Computed values

According to DFT (r2SCAN), ZrO2 with the monoclinic P21/c structure and dual cation substitution by Lu (3.12%) and Nb (3.12%) (cell and ions relaxed to zero stress, single Zr30LuNbO64 SQS cell) has a mean strain-clamped static permittivity, electronic plus ionic of 20.4, a lowest principal low-frequency permittivity at constant strain, electronic plus ionic of 16.6, an intermediate principal value of the clamped static dielectric tensor of 21.4 and an ε_max^S (static, largest principal value) of 23.2.

According to rev-vdW-DF2, CH3* dissociation into CH2* and H* on the Si-terminated C49-TiSi2(021) surface (a < c < b) (remark: not checked against measurements) has an energy change of the surface reaction, each species adsorbed on its own of 0.42 eV.

According to RPBE + defect scattering theory, interstitial Cl in Ir in Fm-3m has a specific residual resistivity (dilute limit) of 5.55 μΩ cm per at.%.

According to DFT (r2SCAN), As on Ga's site next to O on As's site in zinc-blende GaAs in F-43m (in its lowest form at each charge) (remark: one charge would lose its carrier to a band) has a (+1/-1) defect level above the top of the valence band of 0.97 eV, a shift per unit pressure of the (+1/-1) defect level measured from the valence band edge, E_T − E_V of 4 meV/GPa and a pressure coefficient of the depth of the (+1/-1) charge transition level below the conduction band edge of 106 meV/GPa.

According to scalar-relativistic PBE0, an isolated pair of neutral Tc and Hf atoms (lowest electronic state found, head-on collision, by centre-of-mass energy) (remark: not checked against measurements) has a minimum approach distance at an energy of 300 eV of 0.929 angstrom, a minimum approach distance at an energy of 1000 eV of 0.705 angstrom and a minimum approach distance at an energy of 3000 eV of 0.521 angstrom.

At the scalar-relativistic PBE0 level, a neutral Na atom interacting with a neutral Sb atom in vacuum (state: lowest found, energy reference: free atoms) (remark: not checked against measurements) shows an interatomic potential energy U(r) at r = 0.5 Å of 1080.5 eV, an interatomic potential energy U(r) at r = 0.6 Å of 620.8 eV, an interatomic potential energy U(r) at r = 0.7 Å of 383.9 eV, an interatomic potential energy U(r) at r = 0.8 Å of 246.8 eV, an interatomic potential energy U(r) at r = 0.9 Å of 155.5 eV and an interatomic potential energy U(r) at r = 1 Å of 97.94 eV.

According to rev-vdW-DF2, an ordered monolayer of the alkyne C8H6 (Si-H* + R-C≡CH → Si-CH=CHR*, R = phenyl) on hydrogen-terminated silicon (111) surface with a single hydrogen atom on every outermost silicon atom (3.13 molecules/nm², 2 per cell) (remark: this kind of calculation missed its lab check) has a monolayer thickness (top atom of the uncoated surface to top atom of the molecules, excluding H) of 7.0 angstrom.

According to one-shot HSE06 on r2SCAN+rVV10 orbitals and geometries, an unsupported 6-cation-layer Hf0.5Zr0.5O2 (110) slab cleaved from the tetragonal P42/nmc phase (indexed on a 3.6 × 3.6 × 5.2 Å cell, Hf and Zr in alternate planes, at +3% biaxial strain, bare, held to its symmetry) (remark: not checked against measurements; keeps its phase only while its symmetry is held; the k-mesh can miss a band edge) has a mean ionization potential (IP) of the top and bottom surfaces of 7.80 eV, an electron affinity averaged over both surfaces of 3.06 eV and a theoretical bandgap (counting any surface states) of 4.74 eV.

According to scalar-relativistic ωB97M-V, a system of two uncharged Pt atoms in free space (state: lowest found, energy reference: free atoms) (remark: not checked against measurements; lacks spin-orbit coupling, which matters here) has an interatomic potential energy U(r) at r = 2 Å of -0.664 eV and an interatomic potential energy U(r) at r = 2.2 Å of -2.272 eV.

At the LAK on r2SCAN geometries level, a Zn atom (bonded to 4 O and 1 H; to 4 O without the defect; 1.82 Å from the defect) at interstitial H (charge -1; as H on metal; nearest metals Ga at 1.7 Å, Zn at 1.8 Å, Zn at 2.6 Å, In at 3.0 Å and Ga at 3.1 Å) in amorphous InGaZnO4 generated with a cooling rate of 270 K/ps (remark: such values missed their lab check; a learned potential made the glass; usually not the lowest form at this charge) shows an electric quadrupole interaction constant C_Q(⁶⁷Zn) of 20.5 MHz.

At the PBE0-D3(BJ)//ωB97X-D3(BJ) level, the gas-phase dissociative electron attachment e⁻ + Rh(hfac)(CO)2 → Rh(hfac)(CO)⁻ + CO (hfac: hexafluoroacetylacetonato) (remark: not checked against measurements) shows a 0 K thermochemical limit for the reaction of -0.03 eV.

At the ωB97M-V/SMD//B3LYP-D4 level, the Si(NH2)3-NHSiF3 + H3PO4 reaction in water (Si–N bond breaking, silicon nitride cluster model) (1 M etchant, 3 more waters treated explicitly, associative channel) (remark: this method missed its lab check) shows an electronic energy change from the isolated reactants to intermediate 3 (adduct) of -98.9 kJ mol⁻¹, a ΔE_el(separated reactants → TS4, Si–N scission) of -88.9 kJ mol⁻¹ and an electronic energy change from the isolated reactants to the product complex of -135.1 kJ mol⁻¹.

At the PBEsol ΔSCF on r2SCAN+rVV10 geometries level, an Al atom (in C4H10AlO; bonded to O and C, and to 2 N of the surface) of the adsorbed product of the step N-H* + AlMe2(OiPr) → N-AlMe(OiPr)* + CH4 on AlN(10-10) with coadsorbed NH2 and H, one on each first-layer Al and N atom, respectively (adsorbate coverage of 1.08 per nm²) (remark: its lab check passed, but had no case like this; the product may have lower forms) shows an Al 2p3/2 binding energy shift relative to the substrate peak of 0.17 eV.

According to CCSD(T)//PBE0-D3(BJ), the gas-phase reaction Hf(OMe)4 → HfH(OMe)3 + HCHO (remark: not checked against measurements) has a heat of reaction at 298 K (ΔH, negative if exothermic) of 250.5 kJ mol⁻¹.

According to r2SCAN+rVV10, polar orthorhombic (Pca21) HfO2 with Lu on 6.25% of the cation sites and Ta on 6.25% of the cation sites (stress-free, one quasi-random Hf28Lu2Ta2O64 cell, single domain, axis 1 the long one and 3 along the polarization as counted from fluorite) has a clamped-ion term e33^(0) of 0.62 C/m2, an internal-strain part of the piezoelectric stress constant e33 of -2.01 C/m2 and a clamped-ion elastic constant C33 of 452 GPa.

According to ωB97M-V/C-PCM//B3LYP-D4, the Si–O bond-breaking reaction of water with Si(OH)2F-OSiH3 (a cluster mimicking SiO2) promoted by H2PO4⁻(aq) (1 M etchant, 3 more waters treated explicitly, associative channel) (remark: this method missed its lab check) has an overall free-energy barrier ΔG‡ (25 °C, largest climb from the reactants or any earlier minimum) of 54.9 kJ mol⁻¹ and a base-10 logarithm of the per-bond Eyring rate in s⁻¹ at 25 °C and an etchant concentration of 1 mol L⁻¹ of 3.2.

According to hybrid DFT (HSE06), O vacancy decorated with 2 F atoms near the amorphous HfO2/amorphous In2O3 interface (1.0 angstroms inside the HfO2 (amorphous) from interface 1) (remark: one site in one model; a lower structure may be missing; not checked against measurements) has an E_B (bound if positive) relative to 2 separate interstitial F atoms at 5.1 Å in a-HfO2, for E_F = E_VBM(a-In2O3) of 3.54 eV, a binding energy, positive = bound, referenced to 2 separate F interstitial atoms 5.1 Å into the amorphous HfO2, at E_F = E_mid(a-In2O3) of 3.54 eV and a binding energy (positive if bound) relative to 2 separate atoms of interstitial F 5.1 Å into the amorphous HfO2, Fermi level at the CBM of amorphous In2O3 of 3.54 eV.

According to PBEsol + Boltzmann transport with electron-phonon scattering, CsCl-type LiHg in Pm-3m (remark: the same calculation in r2SCAN missed its lab check on Hall coefficients for a constant mean free path) has a weak-field ordinary Hall coefficient at 295 K of -0.982 ×10⁻¹⁰ m³/C and a 295 K carrier Hall mobility (phonon scattering only) of 11 cm2/V·s.

At the hybrid DFT (HSE06) level, Ge-doped wurtzite Al0.75Sc0.25N with Ge on 12.5% of cation sites and charge-compensating vacancies on 4.17% of cation sites (cell and ions relaxed to zero stress, single Al28Sc12Ge6N48 SQS cell) (remark: the same calculation in r2SCAN+rVV10 missed its lab check) shows an electronic dielectric constant in the basal plane of 4.71 and an optical dielectric constant along the c-axis of 4.89.

At the DD-RSH-CAM level, C at the Se position (C_Se) in α-GeSe in Pnma, no. 62 (remark: may be too deep; a charge may not be stable) shows a (-1/-2) defect level above the top of the valence band of 0.37 eV and a (-1/-2) defect level below the bottom of the conduction band of 0.92 eV.

According to HSE06 ΔSCF on r2SCAN geometries, the O–O complex (O_C–O_C) in 4H-SiC (4H polytype, charge 0, on the C site with 4 Si at 1.88 to 1.90 Å, atom: O with 3 Si at 1.78 to 1.88 Å, part of the defect) (remark: such values missed their lab check) has a ΔE_B(O 1s) relative to O_C (q = +2) of -1.28 eV.

At the HSE06 ΔSCF on r2SCAN+rVV10 geometries level, a Zr atom (in C9H24N3Zr; bonded to 3 N, and to 3 O of the surface) of reacted Zr(NEtMe)4 (split into C9H24N3Zr (on O and Si) and C3H8N (on Si)) on dried amorphous SiO2 substrate with exposed, strained silicon sites and 1.4 × 10¹⁴ free OH groups per cm² (adsorbate coverage of 0.69 per nm²) (remark: not checked against measurements; one small patch, and a learned potential made the glass; the surface is metastable, as it has a lower form; other products may be lower; less sure for a transition metal in a compound) shows a core-level Zr 3d5/2 binding-energy shift (relative to Zr bonded to 4 N in gaseous Zr(NEtMe)4) of 1.05 eV.

According to r2SCAN+rVV10, polar orthorhombic (Pca21) HfO2 with Gd on 6.25% of the cation sites, Si on 3.12% of the cation sites and compensating vacancies on 1.56% of the O sites (stress-free, one quasi-random Hf29Gd2SiO63 cell) has an average volume per cation of 33.52 Å3 and a mean displacement of the anions along the polar axis from the cubic fluorite positions of 0.253 angstrom.

According to DFT (r2SCAN), an unsupported (100) film with a thickness of 0.49 nm, made of nickel silicide (Ni2Si) in Pnma, no. 62 (12 atomic planes, both surfaces truncated at the Ni plane 0.63 Å above the next Ni plane, current in the [001] direction at 300 K) (remark: not checked against measurements) has a Sharvin conductance per unit width with E_F shifted by -0.2 eV of 4.95 G₀/nm, a Sharvin conductance per unit width with E_F shifted by -0.1 eV of 4.45 G₀/nm, a Sharvin conductance per unit width with E_F shifted by +0.1 eV of 4.43 G₀/nm and a Sharvin conductance per unit width with E_F shifted by +0.2 eV of 4.27 G₀/nm.

According to DFT (r2SCAN), InGaZnO4 (R3m) with Hf on 11.1% of the Ga sites (1.4×10²¹ cm⁻³) (crystal with Ga and Zn in separate layers, periodic array of neutral dopants, at the undoped r2SCAN lattice, site symmetry m) (remark: not checked against measurements; the cell's shape limits the site symmetry) has a mean bond distance between the hafnium atom and its first neighbours of 1.999 angstrom, a shortest nearest-neighbour bond length at the hafnium atom of 1.966 angstrom, a maximum Hf–ligand bond length of 2.054 angstrom, a deviation of the hafnium position from the ideal site of 0.02 angstrom and a mean undoped-host bond length at the substitution site of 1.932 angstrom.

At the rev-vdW-DF2 level, CHNH2(a) → NH2(a) + CH(a) at the Si-terminated NiSi2(111) surface (remark: this method missed its lab check) shows an activation barrier relative to the adsorbed reactant of 1.11 eV.

According to B3LYP-D4/C-PCM with no outer waters, aqueous [As(C2O4)(OH)] (trigonal pyramidal, singlet, ligand bound by 2 carboxyl O; ligand, in any protonation state: oxalate) has a highest harmonic frequency of 3729 cm^-1.

According to optB88-vdW//rev-vdW-DF2, the decomposition of Al(CH3CH(CH2)CH3)2Cl* to Al(CH3CH(CH2)CH3)Cl* and CH3CH(CH2)CH3* on the Al/Ir-terminated (110) surface of IrAl (remark: the same calculation in rev-vdW-DF2 missed its lab check; an adsorbate has partly split) has an activation barrier relative to the adsorbed reactant of 0.58 eV.

According to r2SCAN + a wind-force scattering model, the vacancy-mediated Al self-diffusion jump in Ru2Al3 intermetallic in I4/mmm, no. 139 (2.7 Å hop from the Al 4e site to a symmetry-equivalent site, Δr = (-0.5, -0.5, -0.11) in fractional coordinates) (remark: this method missed its lab check; its sign is often wrong in transition metals) has an electron-wind coefficient K = Z*_wind ρ for current along the jump (negative for a push along the electron flow) of -124 μΩ cm, an electromigration wind coefficient K, ρ × Z*_wind, with j ∥ c (negative = force in the direction of electron flow) of -190 μΩ cm and an electron-wind coefficient K, wind effective charge times resistivity, for current perpendicular to c (negative for a force along the electron flow) of -89 μΩ cm.

At the PBE0-D3(BJ)//ωB97X-D3(BJ) level, gaseous ZrCl(OH)3 (name: chlorotrihydroxozirconium) (remark: not checked against measurements; the ion is at best metastable) shows a vertical photodetachment energy of the anion of 1.48 eV.

According to harmonic transition-state theory on rev-vdW-DF2, the reaction CH2C(C)CH2* → CH2CCH2* + C* on Mo/N-terminated β-Mo2N(001) (remark: this method missed its lab check on barriers) has a log10 of the forward rate constant in s⁻¹ at 200 °C of -6.0, a log10 of the forward rate constant in s⁻¹ at 300 °C of -2.5, a log10 of the forward rate constant in s⁻¹ at 400 °C of -0.1 and a log10 of the reverse rate constant in s⁻¹ at 300 °C, per site at unit coverages of -6.2.

At the harmonic transition-state theory on RPBE//rev-vdW-DF2 level, the reaction RuO(Cp)* → Ru(Cp)* + O* on Ru(0001) shows a log10 of the forward rate constant in s⁻¹ at 200 °C of 11.3, a log10 of the forward rate constant in s⁻¹ at 300 °C of 11.5, a log10 of the forward rate constant in s⁻¹ at 400 °C of 11.7 and a log10 of the reverse rate constant in s⁻¹ at 300 °C, per site at unit coverages of 5.4.